Formula; Symmetry; System; Theory; Plasma frequency of the conduction electrons [eV]
Na2As; P-62m; -; r2SCAN, from the optical spectrum; 4.15
Li17Mg5Pd7Ge7Te4; R3m; wavelength: 633, thickness: 10; r2SCAN+rVV10, from the optical spectrum; 3.57
CaLaAg2O4; P4/mmm; -; r2SCAN, from the optical spectrum; 3.79
Ca6Ta7N14; P6_3/m; -; r2SCAN, from the optical spectrum; 1.75
InSn4Sb7; P3m1; -; r2SCAN+rVV10, from the optical spectrum; 1.66
Ca3NdO4; R-3m; -; r2SCAN, from the optical spectrum; 3.44
TaSbN2; R-3m; -; r2SCAN+rVV10, from the optical spectrum; 6.05
Sr7LaBi6Br2; Cm; -; r2SCAN+rVV10, from the optical spectrum; 1.58
La3Al2O7; I4/mmm; -; r2SCAN+rVV10, from the optical spectrum; 1.91
LiPdTe2; R-3m; -; r2SCAN, from the optical spectrum; 4.15
CaAu2Si2; I4/mmm; -; r2SCAN, from the optical spectrum; 5.72
Li4ScTi3O8; P-4m2; -; r2SCAN, from the optical spectrum; 3.48
Tl2InTaS2; R3m; -; r2SCAN+rVV10, from the optical spectrum; 5.57
V2H; P4_2/mnm; -; r2SCAN, from the optical spectrum; 5.32
GaS2; R3m; wavelength: 633, thickness: 10; r2SCAN, from the optical spectrum; 2.59
Zr2PTe2; R-3m; -; r2SCAN+D4, from the optical spectrum; 3.57
WAlC2; P6_3/mmc; -; r2SCAN, from the optical spectrum; 4.33
K2TlW2Mo2O12; P-4m2; -; r2SCAN, from the optical spectrum; 4.71
KSc2ZrO2N2; R-3m; -; r2SCAN+rVV10, from the optical spectrum; 3.54
Ta3As2; I4/mmm; -; r2SCAN+rVV10, from the optical spectrum; 4.02
GaAl5; P63/mmc; -; r2SCAN, from the optical spectrum; 10.23
PbTe3; P4/mmm; -; r2SCAN+rVV10, from the optical spectrum; 7.55
PtAuTe4; P2/m; -; r2SCAN+rVV10, from the optical spectrum; 4.54
Sr4RuSi; P4/nmm; wavelength: 633, thickness: 10; PBEsol, from the optical spectrum; 1.91